DFT results

According to DFT-r2SCAN, a Ga atom (bonded to 4 O; 3.87 Å from the defect) at an O vacancy holding one H (charge +1; as H on metal; the missing O was bonded to 1 In and 2 Ga; nearest metals Ga at 1.8 Å, Ga at 2.0 Å, In at 2.5 Å, In at 3.2 Å and Zn at 3.2 Å) in a-InGaZnO4 obtained at a quenching rate of 270 K ps⁻¹ (remark: such values missed their lab check; a learned potential made the glass; includes a lasting rearrangement of the glass) has a quadrupole coupling C_Q of ⁷¹Ga of 17.5 MHz and a field-gradient asymmetry η of 0.87.